Calculated properties

1. TaNbZn4Tl2 (space group P4/mmm), 1 + 1 superlattice: SevenNet-l3i5 (machine-learned potential) K0 93 GPa